Relaxed structures from a DFT study of S on As's site in AlAs (F-43m)

They can include metastable forms and reference structures, such as a clean host or a free molecule. Learned potentials proposed many of the starting structures, and made any amorphous part.

A periodic cell (Al128As127S, charge +1), relaxed in HSE06:
256
Lattice="-11.3653 11.3653 11.3653 11.3653 -11.3653 11.3653 11.3653 11.3653 -11.3653" pbc="T T T"
As 7.113 7.113 -7.104
As 9.962 9.962 -7.117
Al 5.687 5.688 -5.682
Al 8.532 8.531 -5.677
Al 14.206 8.508 -5.684
Al 11.359 11.359 -5.677
Al 8.508 14.206 -5.684
As 7.104 4.263 -4.262
As 12.786 4.26 -4.261
As 4.263 7.104 -4.262
As 9.948 7.105 -4.265
As 7.105 9.948 -4.265
As 4.259 12.786 -4.261
Al 11.364 2.84 -2.841
Al 17.053 2.842 -2.836
Al 8.523 5.683 -2.841
Al 14.205 5.68 -2.841
Al 5.683 8.524 -2.841
Al 11.36 8.532 -2.85
Al 2.839 11.364 -2.841
Al 8.532 11.36 -2.85
Al 5.68 14.205 -2.841
Al 2.842 17.053 -2.836
As 7.094 1.421 -1.411
As 12.786 1.421 -1.421
As 18.478 1.42 -1.411
As 4.263 4.263 -1.422
As 9.944 4.263 -1.422
As 15.628 4.262 -1.42
As 1.421 7.094 -1.411
As 7.104 7.104 -1.422
As 12.786 7.113 -1.431
As 4.263 9.944 -1.422
As 9.948 9.948 -1.422
As 1.42 12.786 -1.421
As 7.113 12.786 -1.431
As 4.262 15.628 -1.42
As 1.42 18.478 -1.411
Al 5.675 -0.006 0.007
Al 11.367 -0.001 -0.001
Al 17.045 0.001 -0.001
Al 2.841 2.841 -0.016
Al 8.526 2.84 -0.001
Al 14.205 2.842 -0.001
Al -0.006 5.675 0.007
Al 5.684 5.684 -0.001
Al 11.365 5.688 -0.005
Al 2.84 8.526 -0.001
Al 8.524 8.524 -0.001
Al 5.688 11.365 -0.005
Al 11.364 11.364 0.008
Al 2.842 14.205 -0.001
Al 0.001 17.046 -0.001
As 1.407 -1.404 1.437
As 7.102 -1.418 1.423
As -1.404 1.407 1.437
As 4.245 1.434 1.437
As 9.947 1.421 1.419
As 15.625 1.42 1.42
As 1.434 4.245 1.437
As 7.104 4.264 1.419
As 12.785 4.266 1.416
As -1.418 7.102 1.424
As 4.263 7.105 1.419
As 9.944 7.104 1.419
As 1.421 9.947 1.419
As 7.104 9.944 1.419
As 4.266 12.785 1.416
As 1.42 15.625 1.419
Al 5.675 -2.833 2.835
Al 17.045 -2.842 2.842
Al 2.846 -0.005 2.835
Al 8.532 -0.001 2.84
Al 14.204 -0.002 2.84
Al 19.873 0.001 2.842
Al -0.005 2.847 2.835
Al 5.698 2.841 2.842
Al 11.368 2.843 2.84
Al 17.04 2.843 2.84
Al -2.834 5.675 2.836
Al 2.841 5.699 2.842
Al 8.526 5.683 2.842
Al 14.205 5.683 2.84
Al -0.001 8.532 2.84
Al 5.683 8.526 2.842
Al 11.364 8.523 2.843
Al -2.842 11.367 2.84
Al 2.843 11.368 2.84
Al 8.523 11.364 2.843
Al -0.002 14.204 2.839
Al 5.683 14.205 2.84
Al -2.842 17.046 2.842
Al 2.843 17.04 2.84
Al 0.001 19.874 2.842
As 4.245 4.245 4.248
As 7.093 -4.252 4.262
As 12.786 -4.262 4.262
As 4.245 -1.403 4.275
As 9.947 -1.422 4.262
As 15.625 -1.422 4.261
S 1.421 1.421 4.261
As 7.11 1.421 4.262
As 12.786 1.421 4.262
As 18.461 1.421 4.262
As -1.403 4.244 4.275
As 9.947 4.263 4.261
As 15.625 4.263 4.263
As -4.252 7.094 4.262
As 1.42 7.11 4.262
As 7.094 7.094 4.261
As 12.786 7.103 4.262
As -1.422 9.947 4.262
As 4.263 9.947 4.261
As 9.94 9.94 4.263
As -4.262 12.786 4.262
As 1.42 12.786 4.262
As 7.103 12.786 4.262
As -1.422 15.625 4.261
As 4.263 15.625 4.262
As 1.421 18.461 4.262
Al 11.364 -5.682 5.681
Al 8.526 -2.842 5.681
Al 14.205 -2.842 5.684
Al 5.698 0.001 5.682
Al 11.367 -0.002 5.684
Al 17.04 -0.001 5.684
Al 2.848 2.848 5.688
Al 8.532 2.843 5.684
Al 14.204 2.843 5.684
Al 0 5.698 5.681
Al 5.675 5.675 5.689
Al 11.367 5.684 5.684
Al -2.842 8.526 5.681
Al 2.842 8.532 5.684
Al 8.519 8.519 5.683
Al -5.682 11.364 5.681
Al -0.002 11.368 5.684
Al 5.683 11.367 5.684
Al 11.363 11.364 5.68
Al -2.842 14.205 5.684
Al 2.843 14.204 5.684
Al -0.001 17.04 5.684
As 7.104 -7.103 7.104
As 12.786 -7.102 7.101
As 4.263 -4.263 7.104
As 9.944 -4.263 7.104
As 1.435 -1.403 7.086
As 7.104 -1.422 7.104
As 12.785 -1.425 7.107
As -1.403 1.434 7.085
As 4.244 1.407 7.086
As 9.947 1.42 7.104
As 1.407 4.245 7.085
As -4.263 4.263 7.104
As 7.102 4.259 7.1
As 12.786 4.266 7.108
As -7.103 7.104 7.104
As -1.422 7.104 7.104
As 4.259 7.102 7.1
As 9.943 7.102 7.104
As -4.263 9.944 7.104
As 1.42 9.947 7.104
As 7.102 9.943 7.104
As -7.102 12.786 7.101
As -1.425 12.785 7.107
As 4.266 12.787 7.108
Al 8.523 -5.682 8.524
Al 14.205 -5.682 8.522
Al 5.683 -2.842 8.525
Al 11.364 -2.846 8.529
Al 2.841 0.001 8.54
Al 8.526 0.001 8.524
Al 0.001 2.841 8.539
Al 5.674 2.847 8.516
Al 11.367 2.842 8.525
Al -2.842 5.683 8.525
Al 2.847 5.675 8.516
Al 8.524 5.683 8.524
Al -5.682 8.523 8.524
Al 0.001 8.526 8.524
Al 5.683 8.524 8.524
Al 11.366 8.524 8.522
Al -2.846 11.364 8.529
Al 2.842 11.367 8.525
Al 8.523 11.366 8.522
Al -5.682 14.205 8.521
As 9.947 -7.106 9.945
As 7.104 -4.263 9.945
As 4.263 -1.422 9.946
As 9.944 -1.422 9.946
As 7.093 1.42 9.935
As -1.422 4.263 9.946
As 4.259 4.259 9.943
As 9.943 4.262 9.944
As -4.263 7.104 9.945
As 1.42 7.094 9.935
As 7.102 7.103 9.944
As -7.106 9.947 9.945
As -1.422 9.944 9.945
As 4.262 9.943 9.944
As 9.943 9.943 9.943
As 1.42 1.421 9.952
Al 8.531 -8.518 11.373
Al 5.682 -5.682 11.365
Al 2.84 -2.842 11.367
Al 8.523 -2.841 11.365
Al 5.683 0.001 11.367
Al 11.364 0.002 11.364
Al -2.842 2.84 11.367
Al 2.842 2.843 11.373
Al 8.519 2.842 11.36
Al -5.682 5.683 11.365
Al 0.001 5.683 11.367
Al 5.683 5.683 11.365
Al -8.518 8.531 11.372
Al -2.841 8.523 11.365
Al 2.842 8.519 11.36
Al 8.523 8.523 11.364
As 7.104 -7.106 12.789
As 4.263 -4.263 12.786
As 1.421 -1.422 12.788
As 7.104 -1.422 12.786
As -1.422 1.421 12.788
As 4.263 1.42 12.788
As 9.94 1.421 12.782
As -4.263 4.263 12.786
As 1.42 4.263 12.788
As 7.102 4.262 12.784
As -7.106 7.104 12.789
As -1.422 7.104 12.785
As 4.262 7.102 12.785
As 9.943 7.102 12.784
As 1.421 9.94 12.782
As 7.102 9.943 12.784
Al 5.687 -2.846 14.206
Al 2.843 -0.002 14.209
Al -0.002 2.843 14.209
Al 5.683 2.842 14.208
Al -2.847 5.688 14.206
Al 2.842 5.683 14.208
Al 0.001 8.523 14.205
As 4.266 -1.425 15.626
As 1.42 1.421 15.627
As -1.425 4.266 15.626
As 4.266 4.266 15.628
Al 5.68 -5.682 17.047
Al 2.842 -2.842 17.046
Al -2.842 2.842 17.046
Al 2.843 2.843 17.045
Al -5.682 5.68 17.047
As 1.42 -1.422 18.466
As -1.422 1.42 18.466
Al 2.843 -0.001 19.881
Al -0.001 2.843 19.881
As 1.421 1.421 21.302
Al 0.001 0.001 22.715

A periodic cell (Al128As127S, charge +1), relaxed in DD-r2SCAN (12.1% exact exchange):
256
Lattice="-11.3351 11.3351 11.3351 11.3351 -11.3351 11.3351 11.3351 11.3351 -11.3351" pbc="T T T"
As 7.093 7.094 -7.085
As 9.935 9.935 -7.097
Al 5.672 5.672 -5.667
Al 8.508 8.508 -5.662
Al 14.167 8.486 -5.668
Al 11.327 11.327 -5.66
Al 8.485 14.168 -5.668
As 7.085 4.252 -4.25
As 4.251 7.085 -4.25
As 9.921 7.086 -4.253
As 7.085 9.921 -4.253
As 12.752 4.248 -4.249
As 4.248 12.752 -4.249
Al 11.333 2.832 -2.833
Al 17.007 2.835 -2.829
Al 8.5 5.667 -2.833
Al 14.167 5.665 -2.833
Al 5.667 8.501 -2.833
Al 11.329 8.508 -2.841
Al 2.831 11.334 -2.833
Al 8.508 11.329 -2.841
Al 5.665 14.168 -2.833
Al 2.834 17.007 -2.829
As 7.075 1.417 -1.407
As 12.751 1.417 -1.417
As 18.428 1.416 -1.407
As 4.251 4.252 -1.418
As 9.917 4.252 -1.418
As 15.586 4.251 -1.416
As 1.417 7.075 -1.407
As 7.085 7.085 -1.417
As 12.752 7.094 -1.426
As 4.251 9.918 -1.418
As 9.921 9.921 -1.418
As 1.416 12.752 -1.417
As 7.093 12.752 -1.426
As 4.25 15.587 -1.416
As 1.416 18.429 -1.407
Al 5.66 -0.006 0.007
Al 11.336 -0.001 -0.001
Al 17 0.001 0
Al 2.832 2.833 -0.015
Al 8.503 2.833 0
Al 14.167 2.835 -0.001
Al -0.006 5.661 0.007
Al 5.668 5.668 -0.001
Al 11.334 5.672 -0.005
Al 2.832 8.503 0
Al 8.5 8.501 0
Al 5.672 11.334 -0.005
Al 11.333 11.334 0.008
Al 2.834 14.167 -0.001
Al 0.001 17 0
As 1.404 -1.4 1.434
As 7.083 -1.414 1.42
As 18.418 -1.418 1.416
As -1.4 1.404 1.434
As 4.233 1.43 1.434
As 9.92 1.417 1.416
As 15.583 1.416 1.416
As 1.429 4.233 1.434
As 7.085 4.252 1.416
As 12.751 4.255 1.413
As -1.414 7.083 1.42
As 4.251 7.085 1.416
As 9.917 7.085 1.416
As 1.417 9.921 1.416
As 7.085 9.918 1.416
As 4.254 12.751 1.413
As 1.416 15.583 1.416
Al 5.66 -2.827 2.828
Al 11.336 -2.835 2.833
Al 17 -2.834 2.835
Al 2.841 -0.008 2.826
Al 8.509 -0.001 2.833
Al 14.166 -0.002 2.832
Al 19.821 0.001 2.835
Al -0.008 2.841 2.826
Al 5.682 2.833 2.835
Al 11.337 2.835 2.832
Al 16.994 2.835 2.833
Al -2.827 5.661 2.828
Al 2.832 5.683 2.835
Al 8.503 5.668 2.835
Al 14.167 5.668 2.833
Al -0.002 8.509 2.833
Al 5.667 8.503 2.835
Al 11.333 8.5 2.836
Al 2.835 11.337 2.832
Al 8.5 11.334 2.836
Al -0.002 14.166 2.832
Al 5.668 14.167 2.833
Al -2.834 17 2.835
Al 2.835 16.994 2.833
Al 0 19.821 2.835
As 4.233 4.234 4.238
As 12.751 -4.251 4.251
As 7.075 -4.241 4.251
As 4.233 -1.4 4.264
As 9.92 -1.418 4.251
As 15.583 -1.418 4.25
S 1.416 1.417 4.251
As 7.091 1.417 4.251
As 12.751 1.417 4.251
As 18.412 1.417 4.251
As -1.4 4.233 4.263
As 9.92 4.252 4.25
As 15.583 4.252 4.251
As -4.242 7.075 4.251
As 1.416 7.091 4.251
As 7.075 7.075 4.25
As 12.751 7.084 4.251
As -1.418 9.921 4.251
As 4.251 9.921 4.25
As 9.914 9.914 4.251
As -4.251 12.752 4.251
As 1.416 12.752 4.251
As 7.084 12.752 4.251
As -1.418 15.583 4.25
As 4.251 15.583 4.251
As 1.416 18.412 4.251
Al 11.333 -5.667 5.666
Al 8.503 -2.834 5.667
Al 14.167 -2.835 5.669
Al 5.682 0.001 5.667
Al 11.337 -0.002 5.669
Al 16.994 -0.001 5.669
Al 2.841 2.842 5.675
Al 8.509 2.835 5.669
Al 14.166 2.835 5.669
Al 0 5.683 5.667
Al 5.66 5.661 5.673
Al 11.336 5.668 5.669
Al 17 5.668 5.667
Al -2.834 8.503 5.667
Al 2.835 8.509 5.669
Al 8.496 8.497 5.668
Al -5.667 11.334 5.666
Al -0.002 11.338 5.669
Al 5.668 11.337 5.669
Al 11.333 11.333 5.665
Al -2.835 14.167 5.669
Al 2.835 14.166 5.669
Al -0.002 16.994 5.669
Al 5.667 17 5.667
As 7.085 -7.084 7.086
As 12.752 -7.083 7.082
As 4.251 -4.251 7.086
As 9.917 -4.252 7.086
As 1.429 -1.4 7.067
As 7.085 -1.418 7.086
As 12.751 -1.421 7.089
As -1.4 1.43 7.067
As 4.233 1.404 7.067
As 9.92 1.416 7.086
As 1.404 4.233 7.067
As 7.083 4.248 7.082
As -4.252 4.252 7.086
As 12.752 4.255 7.089
As -7.085 7.085 7.086
As -1.418 7.085 7.086
As 4.247 7.083 7.082
As 9.917 7.084 7.085
As -4.252 9.918 7.086
As 1.416 9.921 7.086
As 7.083 9.917 7.085
As -7.084 12.752 7.082
As -1.421 12.751 7.089
As 4.254 12.753 7.089
Al 8.5 -5.667 8.501
Al 14.167 -5.667 8.499
Al 5.668 -2.835 8.502
Al 11.334 -2.838 8.506
Al 2.832 0.001 8.517
Al 8.503 0.001 8.502
Al 0 2.833 8.517
Al 5.66 2.84 8.494
Al 11.336 2.835 8.502
Al -2.835 5.668 8.502
Al 2.839 5.661 8.494
Al 8.501 5.668 8.502
Al -5.668 8.501 8.501
Al 0.001 8.503 8.502
Al 5.668 8.501 8.502
Al 11.336 8.501 8.499
Al -2.839 11.334 8.506
Al 2.834 11.337 8.502
Al 8.501 11.336 8.499
Al -5.668 14.168 8.499
As 9.921 -7.087 9.92
As 7.085 -4.251 9.919
As 4.251 -1.418 9.919
As 9.917 -1.418 9.919
As 1.416 1.417 9.925
As 7.075 1.416 9.909
As 4.247 4.248 9.917
As -1.418 4.252 9.919
As 9.917 4.251 9.917
As -4.252 7.085 9.919
As 1.416 7.075 9.909
As 7.083 7.084 9.918
As -7.088 9.921 9.92
As -1.418 9.918 9.919
As 4.25 9.917 9.917
As 9.917 9.917 9.918
Al 8.508 -8.496 11.342
Al 5.667 -5.667 11.335
Al 2.832 -2.834 11.337
Al 8.5 -2.834 11.335
Al 5.667 0.001 11.337
Al 11.333 0.002 11.334
Al -2.834 2.833 11.337
Al 2.835 2.835 11.343
Al 8.496 2.835 11.331
Al -5.668 5.667 11.335
Al 0.001 5.668 11.337
Al 5.668 5.668 11.335
Al -8.496 8.508 11.342
Al -2.834 8.501 11.335
Al 2.834 8.497 11.331
Al 8.5 8.5 11.334
As 9.914 1.418 12.748
As 1.417 9.914 12.748
As 7.085 -7.087 12.755
As 4.251 -4.252 12.752
As 1.417 -1.418 12.755
As 7.085 -1.418 12.752
As -1.418 1.417 12.755
As 4.251 1.416 12.755
As -4.252 4.252 12.752
As 1.416 4.252 12.755
As 7.083 4.251 12.751
As -7.088 7.086 12.755
As -1.418 7.085 12.752
As 4.25 7.084 12.751
As 9.917 7.084 12.751
Al 5.672 -2.838 14.168
Al 2.835 -0.002 14.171
Al 8.5 0.002 14.168
Al -0.002 2.835 14.171
Al 5.668 2.835 14.171
Al -2.839 5.672 14.168
Al 2.834 5.668 14.171
As 4.254 -1.421 15.585
As 1.416 1.417 15.586
As -1.421 4.255 15.585
As 4.254 4.255 15.587
Al 2.834 -2.835 17.001
Al -2.835 2.835 17.001
Al 2.835 2.835 17
As 1.416 -1.418 18.417
As -1.418 1.416 18.417
Al 2.835 -0.001 19.828
Al -0.002 2.835 19.828
As 1.416 1.417 21.246
Al 0 0.001 22.655

A periodic cell (Al128As127S, charge +1), relaxed in r2SCAN:
256
Lattice="-11.3575 11.3575 11.3575 11.3575 -11.3575 11.3575 11.3575 11.3575 -11.3575" pbc="T T T"
As 7.107 7.108 -7.099
As 9.954 9.955 -7.111
Al 5.683 5.683 -5.678
Al 8.525 8.525 -5.673
Al 14.195 8.503 -5.68
Al 11.349 11.35 -5.671
Al 8.502 14.196 -5.68
As 7.099 4.26 -4.259
As 12.777 4.256 -4.258
As 4.26 7.099 -4.259
As 9.94 7.099 -4.262
As 7.099 9.941 -4.262
As 4.256 12.778 -4.258
Al 11.356 2.838 -2.838
Al 17.04 2.84 -2.835
Al 8.517 5.678 -2.839
Al 14.195 5.677 -2.839
Al 5.678 8.517 -2.839
Al 11.351 8.525 -2.846
Al 2.837 11.356 -2.838
Al 8.525 11.351 -2.846
Al 5.676 14.196 -2.839
Al 2.84 17.041 -2.835
As 7.089 1.42 -1.41
As 12.777 1.42 -1.42
As 18.465 1.419 -1.41
As 4.26 4.26 -1.42
As 9.937 4.26 -1.42
As 15.617 4.259 -1.419
As 1.419 7.089 -1.41
As 7.098 7.099 -1.42
As 12.777 7.108 -1.429
As 4.26 9.937 -1.42
As 9.94 9.941 -1.421
As 1.419 12.777 -1.42
As 7.107 12.777 -1.429
As 4.259 15.618 -1.419
As 1.419 18.465 -1.41
Al 5.671 -0.006 0.007
Al 11.359 -0.001 -0.001
Al 17.034 0.001 0
Al 2.838 2.838 -0.015
Al 8.52 2.838 0
Al 14.195 2.841 -0.001
Al -0.007 5.672 0.007
Al 5.679 5.679 -0.001
Al 11.356 5.683 -0.005
Al 2.838 8.52 0
Al 8.517 8.517 0
Al 5.683 11.356 -0.005
Al 11.356 11.356 0.008
Al 2.84 14.195 -0.001
Al 0.001 17.034 0
As 1.406 -1.403 1.437
As 7.097 -1.417 1.423
As 18.455 -1.421 1.419
As -1.403 1.407 1.437
As 4.242 1.432 1.437
As 9.94 1.42 1.419
As 15.613 1.419 1.419
As 1.432 4.242 1.437
As 7.099 4.26 1.419
As 12.776 4.263 1.416
As 18.456 4.256 1.423
As -1.417 7.097 1.423
As 4.26 7.099 1.419
As 9.937 7.099 1.419
As 1.42 9.94 1.419
As 7.099 9.937 1.419
As 4.263 12.776 1.416
As 1.419 15.614 1.419
As -1.421 18.455 1.419
As 4.256 18.457 1.423
Al 5.671 -2.832 2.833
Al 11.359 -2.84 2.838
Al 17.034 -2.839 2.841
Al 2.846 -0.007 2.832
Al 8.526 -0.001 2.838
Al 14.194 -0.002 2.838
Al 19.86 0.001 2.841
Al -0.008 2.847 2.832
Al 5.693 2.838 2.841
Al 11.359 2.841 2.838
Al 17.028 2.841 2.838
Al -2.833 5.672 2.833
Al 2.838 5.694 2.841
Al 8.52 5.679 2.841
Al 14.195 5.68 2.838
Al -0.002 8.526 2.838
Al 5.678 8.52 2.841
Al 11.356 8.517 2.841
Al 2.84 11.36 2.838
Al 8.517 11.356 2.841
Al -0.002 14.194 2.838
Al 5.679 14.195 2.838
Al -2.84 17.034 2.841
Al 2.84 17.028 2.838
Al 0.001 19.86 2.841
As 4.242 4.242 4.246
As 12.777 -4.259 4.259
As 7.089 -4.25 4.26
As 4.241 -1.403 4.272
As 9.94 -1.421 4.26
As 15.613 -1.421 4.259
S 1.419 1.42 4.259
As 7.105 1.42 4.259
As 12.777 1.42 4.259
As 18.448 1.42 4.259
As -1.403 4.242 4.272
As 9.94 4.26 4.259
As 15.614 4.26 4.26
As -4.25 7.089 4.26
As 1.419 7.106 4.259
As 7.089 7.089 4.259
As 12.777 7.098 4.259
As -1.421 9.94 4.26
As 4.26 9.94 4.259
As 9.933 9.934 4.26
As -4.26 12.777 4.259
As 1.419 12.777 4.259
As 7.098 12.777 4.259
As -1.421 15.614 4.259
As 4.26 15.614 4.26
As 1.419 18.449 4.259
Al 11.356 -5.678 5.677
Al 8.52 -2.839 5.678
Al 14.194 -2.84 5.68
Al 5.693 0.001 5.678
Al 11.359 -0.002 5.68
Al 17.028 -0.001 5.68
Al 2.846 2.847 5.686
Al 8.526 2.841 5.68
Al 14.194 2.841 5.68
Al 0.001 5.694 5.678
Al 5.671 5.672 5.685
Al 11.359 5.68 5.68
Al 17.034 5.679 5.678
Al -2.84 8.52 5.678
Al 2.84 8.526 5.68
Al 8.513 8.513 5.68
Al -5.678 11.356 5.677
Al -0.002 11.36 5.68
Al 5.679 11.359 5.68
Al 11.355 11.356 5.676
Al -2.841 14.195 5.68
Al 2.84 14.194 5.68
Al -0.002 17.028 5.68
Al 5.678 17.034 5.678
As 7.099 -7.098 7.1
As 12.777 -7.097 7.096
As 4.26 -4.26 7.1
As 9.937 -4.26 7.1
As 1.432 -1.403 7.082
As 7.099 -1.421 7.1
As 12.776 -1.424 7.103
As -1.403 1.432 7.082
As 4.242 1.407 7.082
As 9.94 1.419 7.1
As 1.406 4.242 7.082
As -4.26 4.26 7.1
As 7.097 4.256 7.096
As 12.777 4.263 7.103
As -7.099 7.099 7.1
As -1.421 7.099 7.1
As 4.256 7.097 7.096
As 9.936 7.098 7.099
As -4.26 9.937 7.1
As 1.419 9.94 7.1
As 7.097 9.937 7.099
As -7.098 12.778 7.096
As -1.424 12.776 7.103
As 4.263 12.778 7.103
Al 8.517 -5.678 8.518
Al 14.195 -5.679 8.516
Al 5.679 -2.84 8.519
Al 11.356 -2.844 8.523
Al 2.838 0.001 8.534
Al 8.52 0.001 8.518
Al 0.001 2.838 8.534
Al 5.671 2.845 8.511
Al 11.359 2.841 8.519
Al -2.841 5.68 8.519
Al 2.845 5.672 8.511
Al 8.518 5.679 8.519
Al -5.679 8.517 8.518
Al 0.001 8.52 8.518
Al 5.679 8.518 8.519
Al 11.358 8.518 8.516
Al -2.845 11.357 8.523
Al 2.84 11.359 8.519
Al 8.518 11.359 8.516
Al -5.679 14.196 8.516
As 9.94 -7.101 9.939
As 7.098 -4.26 9.938
As 4.26 -1.421 9.939
As 9.937 -1.421 9.939
As 1.419 1.42 9.945
As 7.089 1.419 9.929
As -1.421 4.26 9.939
As 4.256 4.256 9.937
As 9.936 4.259 9.937
As -4.26 7.099 9.938
As 1.419 7.089 9.929
As 7.097 7.098 9.937
As -7.102 9.941 9.939
As -1.421 9.937 9.939
As 4.259 9.937 9.937
As 9.936 9.937 9.937
Al 8.525 -8.512 11.365
Al 5.678 -5.678 11.357
Al 2.838 -2.839 11.36
Al 8.517 -2.839 11.357
Al 5.678 0.001 11.36
Al 11.356 0.002 11.357
Al -2.84 2.838 11.36
Al 2.84 2.841 11.366
Al 8.513 2.84 11.353
Al -5.679 5.679 11.357
Al 0.001 5.679 11.36
Al 5.679 5.679 11.358
Al -8.513 8.525 11.365
Al -2.84 8.518 11.357
Al 2.84 8.513 11.353
Al 8.517 8.517 11.357
As 4.26 -4.26 12.777
As 1.42 -1.421 12.78
As 7.099 -1.421 12.777
As -1.421 1.42 12.78
As 4.26 1.419 12.78
As 9.933 1.42 12.773
As -4.26 4.26 12.777
As 1.419 4.26 12.78
As 7.097 4.259 12.776
As -1.421 7.099 12.777
As 4.259 7.098 12.776
As 1.42 9.934 12.773
Al 5.683 -2.844 14.196
Al 2.84 -0.002 14.199
Al 8.517 0.002 14.196
Al -0.002 2.841 14.199
Al 5.679 2.841 14.199
Al -2.845 5.683 14.196
Al 2.84 5.68 14.199
As 4.263 -1.424 15.616
As 1.419 1.42 15.617
As -1.424 4.263 15.616
As 4.263 4.263 15.617
Al 2.84 -2.84 17.035
Al -2.841 2.841 17.035
Al 2.84 2.841 17.034
As 1.419 -1.421 18.453
As -1.421 1.419 18.453
Al 2.84 -0.001 19.868
Al -0.002 2.841 19.867
As 1.419 1.42 21.288
Al 0.001 0.001 22.7
